First-principles data

formula	space group	theory	mean nearest-neighbour (NN) distance of strontium for a coordination number of 12 [Å]
orthorhombic Ba2 Ca1 Sr3	Amm2, no. 38	DFT-PBEsol	4.191
orthorhombic Bi8 Eu3 Mg4 Sr1	Amm2, no. 38	DFT-PBEsol	3.582